## cubic Ca3AsN
r²SCAN results
TDDFT reflectance at 58.4 nm: 0.50 %
TDDFT reflectance at 30.4 nm: 1.92 %
attenuation length at a wavelength of 58.4 nm from time-dependent DFT: 36.1 nm
attenuation length at a wavelength of 30.4 nm from time-dependent DFT: 14.1 nm